Simulation summary

PBEsol predicts that Pt2Al3 in I4/mmm (on the lattice of Co2Al3) has a density of states within about 0.2 eV of the Fermi level of 0.202 states/eV per atom.
PBEsol predicts that Al$_{4}$N$_{2}$PAs in I$\bar{4}$, #82 has a volume of 15 Å³/atom.
SevenNet-l3i5 (machine-learned potential) predicts that Sr$_{2}$CdO$_{3}$ in Imm2, #44 (+2.4% biaxial strain in the (001) plane, other dimensions held) (remark: without LO-TO splitting) has a highest zone-center phonon frequency of 405 cm-1.
r2SCAN+D3(BJ)-ATM predicts that Lu$_{4}$N$_{2}$O$_{3}$ in C2/m, #12 (remark: doubtful: it includes the strain energy of another functional's geometry) has a formation energy of -2.9 eV/atom.